tetragonal HfO2, sheared by +4.5% between the [001] and [100] axes / DFT-PBEsol (remark: doubtful) / low-frequency dielectric constant 49.1 [experiment: unstrained HfO2 (phase not stated): static permittivity = 25 (298 K)]